* La3LuCo4Si4 (I4mm, no. 107): PET-OMat-S (machine-learned potential) (remark: doubtful: the cell and its end members may not have kept one structure) mixing energy relative to LaCoSi and LuCoSi in the P4/nmm structure 17.01 meV per atom